DFT results

| formula | space group | functional | computed band gap [eV] |
|---|---|---|---|
| Ba4Te3O | Pm-3m | r2SCANh | 1.85 |